Sr2TeI2 [P-3m1, trigonal] | PET-MAD-S 1.6+D3(BJ) (machine-learned potential) (remark: without LO-TO splitting) | maximum zone-center phonon frequency (no LO-TO splitting): 155 1/cm
BaWAs3 [C2/m, monoclinic], pressurized to 4.5 GPa | PET-OMAD-S (machine-learned potential) (remark: without LO-TO splitting) | maximum zone-center phonon frequency (no LO-TO splitting): 301 1/cm
IrPt2Al2 [P-3m1], at 10 GPa | HSE06 (remark: without LO-TO splitting) | maximum zone-center phonon frequency (no LO-TO splitting): 390 1/cm
NiCu2Zn [P4/mmm, tetragonal] | PET-OMAD-S (machine-learned potential) (remark: without LO-TO splitting) | maximum zone-center phonon frequency (no LO-TO splitting): 259 1/cm
IrPtCu2Al4 [Cmm2, orthorhombic] | PBEsol (remark: without LO-TO splitting) | maximum zone-center phonon frequency (no LO-TO splitting): 452 1/cm
L12 PtCo3 | PET-OMat-S (machine-learned potential) (remark: without LO-TO splitting) | maximum zone-center phonon frequency (no LO-TO splitting): 215 1/cm
Cs2AgAlCl6 [Fm-3m, cubic] | PBEsol (remark: without LO-TO splitting) | maximum zone-center phonon frequency (no LO-TO splitting): 315 1/cm
InB5P6 [R3] | r²SCAN (remark: without LO-TO splitting) | maximum zone-center phonon frequency (no LO-TO splitting): 768 1/cm
awaruite (Ni3Fe), biaxial ε∥ = +2.4%, (001) plane | LDA (remark: without LO-TO splitting) | maximum zone-center phonon frequency (no LO-TO splitting): 287 1/cm
NbPt2 [I4/mmm] | vdW-DF (remark: without LO-TO splitting) | maximum zone-center phonon frequency (no LO-TO splitting): 159 1/cm
CoNi3Ga4Ge4 [I-42m, tetragonal] | PET-OMat-S (machine-learned potential) (remark: without LO-TO splitting) | maximum zone-center phonon frequency (no LO-TO splitting): 261 1/cm
LiCdInSe3 [Cm, monoclinic], biaxial ε∥ = -1.2%, (001) plane | PBEsol (remark: without LO-TO splitting) | maximum zone-center phonon frequency (no LO-TO splitting): 386 1/cm